r2SCAN+rVV10 gives Ba3PtBi3 (space group C2/m) a Vzz at the Pt nucleus of 8.40 ×10²¹ V/m² and an asymmetry parameter η of the Pt EFG tensor of 0.97.

DFT-r2SCAN predicts that Zr2Ni3PtSi4 (space group P-4m2) has a Vzz at the Pt nucleus of -8.51 ×10²¹ V/m² and an asymmetry parameter η of the Pt EFG tensor of 0.00.

r2SCAN+rVV10 predicts that the 197Au Mössbauer resonance in MnAu2Br6 (space group C2/c) has a nuclear quadrupole splitting of Au of 2.00 mm/s, a Vzz at the Au nucleus of 17.6 ×10²¹ V/m² and an asymmetry parameter η of the Au EFG tensor of 0.67.

DFT-HSE06 predicts that SrCr3(BO3)4 (space group R32) has a largest absolute integrated magnetization in any Cr atomic sphere of 2.49 Bohr magnetons.

r2SCAN+rVV10 predicts that a Pd3S(001) [Cmcm]/AlGaN2(100) [Pmc2_1] [wurtzite (11-20)] junction (remark: this method failed a lab check: work of separation) has an ideal work of separation (W_sep) of 1.38 J m-2.

DFT-r2SCAN predicts that Cr2Ni6Pt (space group C2/m) has a Vzz at the Pt nucleus of -11.9 ×10²¹ V/m² and an asymmetry parameter η of the Pt EFG tensor of 0.51.

r2SCAN with HSE06 band edges gives an interstitial hydrogen atom (H_i) in γ-MnP4 an E(0/−1) - E_VBM of 1.31 eV and an E_CBM - E(0/−1) of 0.41 eV.

r2SCAN with HSE06 band edges predicts that zirconium-site niobium (Nb_Zr) in Ca2ZrTiSi2O10 (space group P-1) (remark: further charges may be stable) has an E_CBM - E(+1/0) of 0.74 eV.

r2SCAN with HSE06 band edges gives oxygen-site chlorine (Cl_O) in LaNb7O12 (space group P2_1/c) (2a (0, 0, 0), allowed μi giving the lowest defect ΔHf) (remark: further charges may be stable) a formation energy with the Fermi level at midgap of 1.19 eV.

r2SCAN shifted to the HSE06 gap predicts that SrMnPtO6 (space group P312) has a direct optical absorption coefficient α at λ = 589 nm of 37 per μm.

DFT-r2SCAN gives BaHgF6 (space group R-3m) a Vzz at the Hg nucleus of -8.04 ×10²¹ V/m² and an asymmetry parameter η of the Hg EFG tensor of 0.00.

DD-RSH-CAM predicts that an interstitial hydrogen atom (H_i) in BiScTe3 (space group R3m) has an E(+1/−1) - E_VBM of 0.78 eV and an E_CBM - E(+1/−1) of 0.46 eV.

DFT-r2SCAN gives Li2IrO3 (space group P-1) an average volume per atom of 8.9 Å3/atom.

DFT-r2SCAN gives Pd4AuSb (space group C2/m) a Vzz at the Au nucleus of 13.7 ×10²¹ V/m², an asymmetry parameter η of the Au EFG tensor of 0.02, an abs(CQ) for Au of 181 MHz and a highest NQR transition frequency for Au of 90.5 MHz.

DFT-HSE06 predicts that titanium-site nickel (Ni_Ti) in amorphous TiO2 (remark: this method failed its lab check; a learned potential made the glass) has a σ of ε(-1/-2) − E_VBM over sites of 0.26 eV.

DFT-r2SCAN gives the 193Ir Mössbauer spectrum of SrIrGa2 (space group Pmmn) a nuclear quadrupole splitting of Ir of 1.05 mm/s, a Vzz at the Ir nucleus of 6.74 ×10²¹ V/m² and an asymmetry parameter η of the Ir EFG tensor of 0.28.